First-principles data

DFT-PBEsol predicts that rhombohedral AlGaInScS<sub>6</sub> (space group #146) (remark: without LO-TO splitting) has a highest phonon wavenumber at q = 0 (without LO–TO splitting) of 341 cm-1.

DFT-r2SCAN gives hexagonal GaZnU (space group #194) (remark: doubtful; without LO-TO splitting) a highest phonon wavenumber at q = 0 (without LO–TO splitting) of 182 cm-1.